[AM05] monoclinic HfO2 (P21/c), neutral Hf vacancy, 24-atom cell: net spin magnetisation per cell = 4 μ_B, highest spin moment of any atom = 0.794 μ_B
[r²SCAN+rVV10] Ta₂MoC₃ (C2/m, #12) (remark: doubtful: it includes the strain energy of another functional's geometry): ΔE_f = -0.46 eV atom⁻¹
[DFT (LDA)] ordered BaTe₀.₅S₀.₅ (P4/mmm, #123): harmonic average of the effective mass of holes over crystal directions = 0.351 m₀, E_mix (ref. BaS and BaTe, both Fm-3m) = 90.98 meV/atom
[PBE+D3(BJ)] ordered W₀.₇₅Mo₀.₂₅S₀.₂₅Se₁.₇₅ (P3m1, #156), neutral vacancy on the Se sublattice (site 5 of 7), 36-atom cell, chemical potentials of the pure elements: formation energy = 3.03 eV
[DFT-PBE] Co2NiSi6 (P-3m1), Al substituting for Ni, 1 in 4 (remark: doubtful: it includes the strain energy of another functional's geometry): substitutional energy = 2.75 eV
[DFT-PBE] YSc2N3 (Immm), (010) surface, 9.3 Å film: EA = 3.18 eV
[optB88-vdW] ScAl₃O₆ (P-3m1, #164): theoretical direct gap E_g,dir = 4.198 eV
[PBE+D3(BJ)] NbWSe₄ (P-6m2, #187), substitutional Bi on the W site, 1/4 substitution: substitutional energy = 3.94 eV
[DFT-PBE] ScZnInO4 (Imma), Ga substituting for Sc, 1 in 4: cell length a = 6.257 Å, b-axis length = 6.322 Å, lattice parameter c = 8.903 Å, mean dopant-site bond length (CN = 6) = 2.066 Å, volume change per atom = -1.393 %
[DFT-r2SCAN] Sc₂Ni₂Sn(100) surface (P4/mbm, #127), slab thickness = 7.1 Å (remark: doubtful: it includes the strain energy of another functional's geometry): E_surf = 1.55 J m⁻²
[DFT (LDA)] Cd₂SbAuTe₅ (P3m1, #156), neutral Te-on-Sb antisite, 36 atoms/cell: mean density of states in a window of roughly ±0.4 eV centred on E_F = 0.437 states/eV per atom
[DFT-PBE] rock-salt NaCl(110) surface, slab thickness = 10.1 Å: E_surf = 0.32 J m⁻² [expt.: NaCl (Fm-3m): surface energy = 0.3 J/m² (single crystal)]